{"compound": "GaSe", "space_group": "C2/m, #12", "method": "r²SCAN+D3(BJ)", "mean distance between the gallium site and the 4 closest atoms [Å]": 2.468}